Calculated properties

Formula  Case  Method  Maximum restoring force on SiBr [eV/Å]  Outward normal displacement Δz of SiBr at the force maximum [angstrom]  off-normal angle of the SiBr trajectory as it gets clear of the surface [deg]  E$_{∥}$ of SiBr as it clears the surface [eV]  Kinetic part of the SiBr rovibrational energy at escape [eV]  Slab kinetic energy at the moment of SiBr escape [eV]
bare p(2×2) buckled-dimer (100) surface of silicon modified by adding 0.8 HBr per square nanometer  recoil ejection of SiBr from the surface, 17.86 eV of recoil energy imparted along the outward normal to the entire SiBr moiety, attached via 3 Si–Si bonds with its Si lying 2.09 Å beneath the topmost atom, 1.18 nm² simulation cell, 0 K, single run  r²SCAN molecular dynamics  4.48  1.12  11  0.23  0.00  0.78